Simulation summary

formula & space group & system & method & remark & result \\
\hline
lanthanum iron fluoride LaFeF$_{6}$ & Fm$\bar{3}$m, cubic & biaxial ε$_{∥}$ = -1.6%, (110) plane & PET-OMat-S (machine-learned potential) & - & average volume per atom 19.4 A^3/atom \\
MgSnF$_{6}$ (magnesium hexafluorostannate) & Fm$\bar{3}$m, cubic & - & DFT (PBEsol) & - & lowest ω$_{opt}$(Γ) (< 0 if imaginary) -42.03 cm^-1; average high-frequency dielectric constant 1.956; isotropically averaged refractive index n(λ → ∞) 1.399; Δn (n$_{e}$ − n$_{o}$) 0.000 \\
Ga4Al3PAs6 & R3m & - & HSE06 hybrid DFT & - & average volume per atom 22.6 A^3/atom \\
ordered In$_{0.25}$Ga$_{0.75}$Sb$_{0.5}$As$_{0.5}$ & R3m, rhombohedral & - & r2SCAN meta-GGA & doubtful & κ$_{ph}$ ∥ c at 300 K 13.32 W m⁻¹ K⁻¹ \\